Calculated properties

With WC, we obtain for Zr3TaC2N2 (R-3m) ((0001)-plane biaxial strain: +3%) a theoretical bandgap energy of 0.00 eV.

Calculations on Pd5Zn2Cu (I4/mmm) (fixed Pd5Au2Cu cell) with PBEsol yield a theoretical bandgap energy of 0.00 eV.

With GAM, we obtain for In3AlAs2Sb2 (P3m1) (uniaxial strain ∥ [0001]: -1%) a theoretical bandgap energy of 0.00 eV.

Calculations on KLiSe (P4/nmm) with vdW-DF-cx yield a theoretical bandgap energy of 2.75 eV.